With DFT-PBEsol, we obtain for Sc$_4$YN$_5$ [C2/m, #12] a D$_{calc}$ of 4.756 g/cm3, a mean distance to the closest neighbouring atom of 2.221 Å, a lattice parameter a of 10.68 Å, a cell parameter along the b axis of 3.220 Å, a cell length c of 7.901 Å and a lattice angle β of the conventional cell of 119.5 °. With SevenNet-l3i5 (machine-learned potential), we obtain for MgZnAl4O8 [F-43m] (+2.25% biaxial strain in the (001) plane, other dimensions held) a strain energy of 12.07 meV atom⁻¹ and a direction-averaged in-plane stress σ$_{ip}$ (positive for tension) of 8.391 GPa. Calculations on B2 CoAl [Pm-3m] (at 10 GPa) with DFT-PBE yield a lattice parameter a of 2.804 Å, a D$_{calc}$ of 6.472 g/cm3, a mean distance to the closest neighbouring atom of 2.428 Å, a distance from cobalt to the closest atom in its first coordination shell of 2.428 Å, a longest Co bond length in the first coordination shell of 2.428 Å and a volume change of -4.889 %. In experiments on CoAl (CsCl type, Pm-3m) at ambient pressure, a = 2.86 Å. In experiments on CoAl (cubic, Pm-3m) at ambient pressure, the density is 6.04 g/cm³ (theoretical density). Calculations on Mg$_5$S$_4$Se [R3m, #160] with PET-MAD-S 1.6 (machine-learned potential) yield a G$_H$ of 19.88 GPa, an E$_{VRH}$ of 53.27 GPa, a C$_{11}$ of 84.78 GPa, a C$_{12}$ of 45.54 GPa, a C$_{13}$ of 36.32 GPa and a C$_{33}$ of 92.55 GPa. Calculations on B3N2P [Imm2] with DFT (LDA) yield a calculated band-gap energy of 0.50 eV. With DFT-PBE, we obtain for PtCuAl$_2$ [P$\bar{3}$m1, #164] (remark: without LO-TO splitting) a maximum zone-center phonon frequency (no LO-TO splitting) of 262 cm^-1. Calculations on Pb2CuB2O6 [R-3m] (at 12 GPa) with PW91 yield a calculated band-gap energy of 0.00 eV. Calculations on Cd$_3$ZnS$_4$ [P3m1, #156] (on the lattice of Cd3ZnSe4) with DFT-PBEsol yield a mean distance to the closest neighbouring atom of 2.547 Å and an average S-site bond length (4 nearest neighbors) of 2.585 Å. Calculations on fcc Ti (+1.6% uniaxial strain along [110], other dimensions held) with GFN1-xTB (tight binding) yield a strain energy of 4.073 meV atom⁻¹ and a σ (uniaxial, tension positive) of 3.638 GPa. Calculations on ScNbO$_4$ [Pmn2$_1$, #31] with MACE-MPA-0 (machine-learned potential) (remark: without LO-TO splitting) yield a maximum zone-center phonon frequency (no LO-TO splitting) of 779 cm^-1. Calculations on In$_7$GaAsSb$_7$ [Cm, #8] with RPBE (remark: doubtful: it includes the strain energy of another functional's geometry) yield an E$_f$ of -0.13 eV/atom. With SevenNet-0 (machine-learned potential), we obtain for BiRuFe2O6 [R3] a volume of 12.1 A^3/atom.